formula & space group & system & functional & result \\
\hline
CrS$_6$Ta$_2$ & P$\bar{3}$1m & - & vdW-DF-cx & magnetization M 0.22 μB per atom \\
CHf$_2$Sb(11$\bar{2}$0) slab & R$\bar{3}$m & 10.1 Å thick layer & DFT-r2SCAN & mean nearest-neighbour distance 2.419 Å; slab thickness d between the centres of the outermost atoms 9.323 Å; shortest interatomic contact 2.162 Å \\
CuHfPd$_2$(100) slab & Pmmn & 9.1 Å thick layer & DFT-PBEsol & density of electronic states g(E) within roughly 0.2 eV on either side of the Fermi level 0.527 states/eV per atom \\
CoTa$_2$ & I4/mcm & substitutional Ge impurity at the Ta site (GeTa), 1/16 substitution & r2SCAN+rVV10 & density of electronic states g(E) within roughly 0.4 eV on either side of the Fermi level 0.855 states/eV per atom \\
Ba3Sr3Sn2Te8 & Pm & - & PET-OMAD-S (machine-learned potential) & B$_0$ 32 GPa \\
ordered ZrTe$_{0.5}$Se$_{0.5}$ & Pmc2$_1$ & - & DFT-r2SCAN & aggregate shear-wave velocity V$_S$ 2.631 km s⁻¹; Debye temperature Θ$_D$ from the average sound velocity 307.1 K \\
Mg2CoWO6 & R3 & neutral Li interstitial, 40-atom cell & DFT-PBEsol & computed HOMO-LUMO energy gap ΔE$_{HL}$ 0.000 eV \\
AlPd$_2$Sr & R$\bar{3}$m & substitutional Ba impurity at the Sr site (BaSr), 1/8 substitution & DFT-HSE06 & density of electronic states g(E) within roughly 0.4 eV on either side of the Fermi level 0.377 states/eV per atom \\
Co$_2$FePt(110) slab & P4mm & 5.6 Å thick layer & DFT-HSE06 & magnetization M 1.88 μB per atom \\
AlCuIrRu(110) slab & P4mm & 6.1 Å thick layer & DFT (LDA) & computed band gap 0.00 eV \\
FeMnSi$_2$(100) slab & P2$_1$ & 8.9 Å thick layer & PET-OMat-S (machine-learned potential) & surface formation energy 2.13 J/m2 \\
C$_2$PSnTa$_4$(11$\bar{2}$0) slab & P$\bar{6}$m2 & 6.5 Å thick layer & DFT-PBEsol & surface formation energy 2.57 J/m2 \\